1. Sn2Ni4Li3 in P-3m1: DFT (r2SCAN) bulk modulus 97 GPa
2. Ga2Si2O7 in P-1: DD-r2SCANH with spin-orbit coupling excess of the least direct gap over the band gap by DD-r2SCANH 0.24 eV